Computed values

Ta3Nb2Au (space group Cmmm, orthorhombic) by optB88-vdW (remark: doubtful: it includes the strain energy of another functional's geometry) → enthalpy of mixing ΔH_mix from the Cmmm end members Nb5Au and Ta5Au -13.12 meV atom⁻¹